DFT results

| Formula | Space group | Case | expt. | Functional | Remark | Result |
|---|---|---|---|---|---|---|
| B20 nickel monosilicide | - | - | NiSi (Pnma): formation enthalpy = -83.9 kJ/mol (298 K) | vdW-DF2 | doubtful: it includes the strain energy of another functional's geometry | E<sub>f</sub> -0.01 eV atom⁻¹ |
| bcc vanadium metal | - | neutral vanadium self-interstitial, 32-atom supercell, referenced to the pure elements | - | EAM (force field) | - | formation energy E<sub>f</sub> 4.10 eV |
| B1 zirconium mononitride | - | S<sub>N</sub> center, 1-in-16 replacement | - | PBE | - | average DOS within approximately ±0.4 eV of the Fermi level 0.312 states/eV per atom |
| ordered InP<sub>0.25</sub>Sb<sub>0.75</sub> | No. 25 | In<sub>P</sub><sup>×</sup> center, 32-atom supercell, referenced to the pure elements | - | MACE-MPA-0 (machine-learned potential) | - | formation energy E<sub>f</sub> 0.98 eV |
| ZrO2 | Ccce | neutral O vacancy, under +2% of biaxial strain in the (110) plane, 24-atom cell | undoped ZrO2 (phase not stated): band gap = 5.8 eV | HSE06@PBE | - | calculated largest eigenvalue gap in the neighborhood of the Fermi level 3.713 eV; calculated energy of the lowest unoccupied state relative to the highest occupied state 1.960 eV |
| digallium tritelluride (Ga<sub>2</sub>Te<sub>3</sub>) | No. 166 | (11-20) surface plane, slab thickness = 6.1 Å | - | PET-OMAD-S (machine-learned potential) | - | γ<sub>surf</sub> 0.42 J m-2 |
| CuPt-ordered In2PAs | R3m | - | - | HSE06 | - | calculated largest eigenvalue gap in the neighborhood of the Fermi level 0.926 eV; calculated energy of the lowest unoccupied state relative to the highest occupied state 0.926 eV |
| Au<sub>3</sub>Ag | No. 166 | Va<sub>Au</sub><sup>×</sup> center (site 4 of 4), Au-rich case, periodic cell with 32 atoms | - | LDA | doubtful: it includes the strain energy of another functional's geometry | formation energy E<sub>f</sub> 0.64 eV |
| TaNbC | No. 156 | Ta<sub>i</sub><sup>×</sup> center, calculated in a cell of 27 atoms | - | PBEsol | - | average DOS within approximately ±0.4 eV of the Fermi level 0.388 states/eV per atom |
| (11-20) ordered GaP<sub>0.2</sub>As<sub>0.8</sub> surface | No. 160 | slab thickness = 4.0 Å | - | LDA | - | electron affinity χ 3.83 eV |
| HgIn2Se4 | C2 | - | - | PBEsol | - | m<sub>h</sub>* (harmonic average over directions) 0.153 mₑ |
| Pd6ZnHg | P-6m2 | - | - | PET-OMAD-S (machine-learned potential) | - | average volume per atom 15.0 A^3/atom |